DFT results

Crystal; Symmetry; Case; Method; Remark; Result
YNi4Sb2(100) surface; P4_2/mnm; thickness t = 3.7 Å; PBEsol+DMFT; -; "long-time d-shell moment in the paramagnet (maximum over sites) 0.422 Bohr magnetons; largest instantaneous d-electron local moment 1.008 Bohr magnetons; quasiparticle mass renormalization 2.004"
Y2NiZnO6; R-3; -; CHGNet 0.3.0 (machine-learned potential); without LO-TO splitting; highest phonon wavenumber at q = 0 (without LO–TO splitting) 701 cm^-1
CaLa2ZrO6; P21/c; -; DFT (r2SCAN); -; volume per atom 14.6 Å³/atom
Hf5Mn4Ga(110) surface; P4/mmm; thickness t = 4.5 Å; DFT (r2SCAN); -; "electronic density of states near the Fermi level (within about 0.2 eV) 0.921 states/eV per atom; spin polarization near EF -11.43 %; largest on-site spin moment 3.427 Bohr magnetons"